Calculated properties

## Zr5NbC5 in #12, ε_[001] = +0.75%, uniaxial
PET-OMAD-S (machine-learned potential) results
E(ε) − E(0): 0.639 meV atom⁻¹
σ (uniaxial, tension positive): 2.041 GPa

## ordered Hf0.75Zr0.25Fe2 in #160
PET-OMat-S (machine-learned potential) results
formation energy from the elements: -0.31 eV/atom

## Pb7SnSe8 in #225
r2SCAN results
formation energy from the elements: -0.65 eV/atom

## Co4ZnGa3 in #123
PBEsol results
softest optical mode frequency at q = 0 (negative if unstable): 103.1 1/cm

## SrY3Mg4 in #123, using the SrCa3Mg4 cell parameters
r2SCAN results
stiffness matrix element C33: 36.94 GPa
stiffness matrix element C44: 29.12 GPa
Poisson's ratio (Voigt–Reuss–Hill average): 0.209
longitudinal wave velocity of the polycrystalline aggregate: 4.192 km/s
transverse sound velocity vt of the polycrystalline aggregate: 2.541 km/s
elastic Debye temperature θD: 261.4 K

## MnFeCoNi9 in #99
PBEsol results
net magnetization: 1.12 μB/atom

## YB2 in #191, using the NpB2 cell parameters
rMS-RPBEl results
mean density of states in a window of roughly ±0.4 eV centred on EF: 0.470 states/eV per atom

## Mo2S2SeTe in #156, ε_biax = -3% in the (0001) plane, all other strains zero
GW (G0W0@PBE) results
computed direct gap Eg,dir: 1.585 eV

## HfS2 in #205
rev-vdW-DF2 results
energy per atom referenced to the Fd-3m structure: 242.5 meV atom⁻¹

## HgZnSTe in R3m
HSE06 results
electron effective mass: 0.08 m_e

## Sr2LaWO6 in #12
PBEsol results
mean density of states in a window of roughly ±0.2 eV centred on EF: 0.422 states/eV per atom

## TiWAl6 in #12, ε = +1% along [100], all other strain components zero
LAK results
computed VBM–CBM gap: 0.00 eV

## ordered Mg0.5Zn0.5O in #156, ε_[11-20] = +3%, uniaxial
PBEsol results
remark: doubtful
hole effective mass (harmonic mean over directions): 0.737 m_e

## Pb2BiTaO6 in #12, under biaxial strain of -3% in the (100) plane
rev-vdW-DF2 results
atomic volume: 14.9 Å^3/atom

## YCoGa5 in #123, using the UCoGa5 cell parameters
PBEsol results
mean density of states in a window of roughly ±0.2 eV centred on EF: 0.269 states/eV per atom

## Na2MgSiS4 in #121
PBEsol results
formation energy from the elements: -1.12 eV/atom